We ran DFT (PBEsol) on MgRh2Tl (Fm-3m, No. 225) and found that its electron-phonon resistivity at 300 K along the direction of highest conductivity is 5.27 μΩ cm, its electrical resistivity anisotropy ratio (max/min) is 1.00, its phonon contribution to the electrical resistivity at 77 K (Ziman formula) is 0.94 μΩ cm, its phonon-limited TCR at 300 K is 0.35 % per K, its Drude transport lifetime τtr at T = 300 K is 36.0 fs and its DFT-PBEsol intraband plasma frequency is 5.08 eV.
We ran DFT (PBEsol) on Li2IrF (R-3m, No. 166) and found that its electron-phonon resistivity at 300 K along the direction of highest conductivity is 9.58 μΩ cm, its electrical resistivity anisotropy ratio (max/min) is 1268.5, its phonon contribution to the electrical resistivity at 77 K (Ziman formula) is 2.45 μΩ cm, its phonon-limited TCR at 300 K is 0.36 % per K, its Drude transport lifetime τtr at T = 300 K is 10.8 fs and its DFT-PBEsol intraband plasma frequency is 5.62 eV.
We ran DFT (PBEsol) on LiLaSbAs (P4/nmm, No. 129) and found that its electron-phonon resistivity at 300 K along the direction of highest conductivity is 12.15 μΩ cm, its electrical resistivity anisotropy ratio (max/min) is 39.48, its phonon contribution to the electrical resistivity at 77 K (Ziman formula) is 3.01 μΩ cm, its phonon-limited TCR at 300 K is 0.355 % per K, its Drude transport lifetime τtr at T = 300 K is 20.3 fs and its DFT-PBEsol intraband plasma frequency is 3.66 eV.
When MgGa2 (P63/mmc, No. 194) is calculated with DFT (PBEsol), the electron-phonon resistivity at 300 K along the direction of highest conductivity is 16.80 μΩ cm, the electrical resistivity anisotropy ratio (max/min) is 1.25, the line resistivity at 8 nm linewidth and 300 K (square cross-section) is 30.0 μΩ cm and the density × phonon-limited electrical resistivity at 300 K is 88.7 μΩ cm g/cm³.
We ran DFT (PBEsol) on TiFe3 (Fm-3m, No. 225) and found that its electron-phonon resistivity at 300 K along the direction of highest conductivity is 21.56 μΩ cm, its mean spin polarisation of the phonon-limited current is -62 %, its absolute value of the average spin polarisation of the phonon-limited current is 62 % and its maximum spin polarization of the phonon-limited current over all directions is 62 %.
We ran DFT (PBEsol) on CsCl-type CaHg and found that its electron-phonon resistivity at 300 K along the direction of highest conductivity is 11.09 μΩ cm, its electrical resistivity anisotropy ratio (max/min) is 1.00 and its line resistivity at 8 nm linewidth and 300 K (square cross-section) is 17.5 μΩ cm.
We ran r2SCAN meta-GGA on HfMoTe (P4/nmm, No. 129) and found that its electron-phonon resistivity at 300 K along the direction of highest conductivity is 51.16 μΩ cm, its electrical resistivity anisotropy ratio (max/min) is 4.83, its ρph(77 K) from Ziman's formula with r2SCAN is 12.49 μΩ cm, its phonon-limited (1/ρ)(dρ/dT) at T = 300 K from r2SCAN is 0.35 % per K, its Drude relaxation time at 300 K (r2SCAN) is 11.5 fs and its plasma energy ħω_p (r2SCAN) is 2.48 eV.
We ran DFT (PBEsol) on CaYNiH5 (I4mm, No. 107) and found that its electron-phonon resistivity at 300 K along the direction of highest conductivity is 7.12 μΩ cm, its electrical resistivity anisotropy ratio (max/min) is 96.86, its phonon contribution to the electrical resistivity at 77 K (Ziman formula) is 0.97 μΩ cm, its phonon-limited TCR at 300 K is 0.56 % per K, its Drude transport lifetime τtr at T = 300 K is 47.2 fs and its DFT-PBEsol intraband plasma frequency is 3.12 eV.
We ran DFT (PBEsol) on inverse perovskite La3InN and found that its electron-phonon resistivity at 300 K along the direction of highest conductivity is 33.31 μΩ cm, its electrical resistivity anisotropy ratio (max/min) is 1.00 and its line resistivity at 8 nm linewidth and 300 K (square cross-section) is 48.7 μΩ cm.
When Co2MnSn (Fm-3m) is calculated with DFT (PBEsol), the electron-phonon resistivity at 300 K along the direction of highest conductivity is 8.07 μΩ cm, the mean spin polarisation of the phonon-limited current is 75 %, the absolute value of the average spin polarisation of the phonon-limited current is 75 % and the maximum spin polarization of the phonon-limited current over all directions is 75 %.
We ran DFT (PBEsol) on CrB-type strontium monogermanide (Cmcm, No. 63) and found that its electron-phonon resistivity at 300 K along the direction of highest conductivity is 21.63 μΩ cm, its electrical resistivity anisotropy ratio (max/min) is 3.93, its phonon contribution to the electrical resistivity at 77 K (Ziman formula) is 6.51 μΩ cm, its phonon-limited TCR at 300 K is 0.35 % per K, its Drude transport lifetime τtr at T = 300 K is 17.4 fs and its DFT-PBEsol intraband plasma frequency is 2.80 eV.
When Li2PdPt (Imm2) is calculated with DFT (PBEsol), the electron-phonon resistivity at 300 K along the direction of highest conductivity is 2.85 μΩ cm, the electrical resistivity anisotropy ratio (max/min) is 4.26 and the line resistivity at 8 nm linewidth and 300 K (square cross-section) is 6.9 μΩ cm.
When ThSbSe (P4/nmm, No. 129) is calculated with r2SCAN meta-GGA, the electron-phonon resistivity at 300 K along the direction of highest conductivity is 14.39 μΩ cm.
We ran DFT (PBEsol) on KZn2Sb2 (I4/mmm) and found that its electron-phonon resistivity at 300 K along the direction of highest conductivity is 26.71 μΩ cm, its electrical resistivity anisotropy ratio (max/min) is 58.44, its phonon contribution to the electrical resistivity at 77 K (Ziman formula) is 9.38 μΩ cm, its phonon-limited TCR at 300 K is 0.34 % per K, its Drude transport lifetime τtr at T = 300 K is 6.5 fs and its DFT-PBEsol intraband plasma frequency is 4.34 eV.
We ran DFT (PBEsol) on HfTiB4 (P6/mmm) and found that its electron-phonon resistivity at 300 K along the direction of highest conductivity is 5.15 μΩ cm, its electrical resistivity anisotropy ratio (max/min) is 1.51, its phonon contribution to the electrical resistivity at 77 K (Ziman formula) is 0.30 μΩ cm, its phonon-limited TCR at 300 K is 0.53 % per K, its Drude transport lifetime τtr at T = 300 K is 51.2 fs and its DFT-PBEsol intraband plasma frequency is 4.05 eV.
We ran DFT (PBEsol) on Pt2ZnAl2Si (P-4m2, No. 115) and found that its electron-phonon resistivity at 300 K along the direction of highest conductivity is 12.80 μΩ cm, its electrical resistivity anisotropy ratio (max/min) is 1.43, its phonon contribution to the electrical resistivity at 77 K (Ziman formula) is 2.48 μΩ cm, its phonon-limited TCR at 300 K is 0.36 % per K, its Drude transport lifetime τtr at T = 300 K is 7.8 fs and its DFT-PBEsol intraband plasma frequency is 6.64 eV.
We ran DFT (PBEsol) on BaRh2Ge2 (I4/mmm) and found that its electron-phonon resistivity at 300 K along the direction of highest conductivity is 12.09 μΩ cm, its electrical resistivity anisotropy ratio (max/min) is 2.37, its phonon contribution to the electrical resistivity at 77 K (Ziman formula) is 3.56 μΩ cm, its phonon-limited TCR at 300 K is 0.35 % per K, its Drude transport lifetime τtr at T = 300 K is 22.7 fs and its DFT-PBEsol intraband plasma frequency is 3.31 eV.
When Zr4PdCd (P4/mmm, No. 123) is calculated with r2SCAN meta-GGA, the electron-phonon resistivity at 300 K along the direction of highest conductivity is 53.05 μΩ cm.
When hafnium silicon telluride (HfSiTe) (P4/nmm, No. 129) is calculated with DFT (PBEsol), the electron-phonon resistivity at 300 K along the direction of highest conductivity is 11.66 μΩ cm, the electrical resistivity anisotropy ratio (max/min) is 6.93, the phonon contribution to the electrical resistivity at 77 K (Ziman formula) is 2.03 μΩ cm, the phonon-limited TCR at 300 K is 0.391 % per K, the Drude transport lifetime τtr at T = 300 K is 26.6 fs and the DFT-PBEsol intraband plasma frequency is 3.36 eV.
When Zr2AsTe2 (R-3m, No. 166) is calculated with DFT (PBEsol), the electron-phonon resistivity at 300 K along the direction of highest conductivity is 31.91 μΩ cm, the electrical resistivity anisotropy ratio (max/min) is 2.23, the phonon contribution to the electrical resistivity at 77 K (Ziman formula) is 6.31 μΩ cm, the phonon-limited TCR at 300 K is 0.36 % per K, the Drude transport lifetime τtr at T = 300 K is 9.1 fs and the DFT-PBEsol intraband plasma frequency is 3.70 eV.
We ran DFT (PBEsol) on TiNbAu (P4/nmm, No. 129) and found that its electron-phonon resistivity at 300 K along the direction of highest conductivity is 21.12 μΩ cm, its electrical resistivity anisotropy ratio (max/min) is 1.97, its phonon contribution to the electrical resistivity at 77 K (Ziman formula) is 3.69 μΩ cm, its phonon-limited TCR at 300 K is 0.37 % per K, its Drude transport lifetime τtr at T = 300 K is 8.5 fs and its DFT-PBEsol intraband plasma frequency is 4.78 eV.
We ran DFT (PBEsol) on CaCu5-type YFe5 (P6/mmm) and found that its electron-phonon resistivity at 300 K along the direction of highest conductivity is 14.51 μΩ cm, its mean spin polarisation of the phonon-limited current is 6 %, its absolute value of the average spin polarisation of the phonon-limited current is 6 % and its maximum spin polarization of the phonon-limited current over all directions is 11 %.
When YMgGa (P4/nmm) is calculated with DFT (PBEsol), the electron-phonon resistivity at 300 K along the direction of highest conductivity is 40.48 μΩ cm, the electrical resistivity anisotropy ratio (max/min) is 2.15, the phonon contribution to the electrical resistivity at 77 K (Ziman formula) is 8.82 μΩ cm, the phonon-limited TCR at 300 K is 0.35 % per K, the Drude transport lifetime τtr at T = 300 K is 12.4 fs and the DFT-PBEsol intraband plasma frequency is 2.83 eV.
We ran r2SCAN meta-GGA on Y2HgH2 (I4/mmm, No. 139) and found that its electron-phonon resistivity at 300 K along the direction of highest conductivity is 25.13 μΩ cm.